Calculated properties

r2SCAN+rVV10 gives the etch step CH3Cl(g) → CH3 (on 2 Ni) + Cl (on 4 Ni) (CH3Cl breaking its C-Cl bond) on clean Ni(100) surface (0.96 nm² supercell) (remark: not checked against measurements) an adsorption energy of the reactant in the initial state, negative when bound of -0.82 eV and an energy change from the separated reactants to the product of -2.77 eV.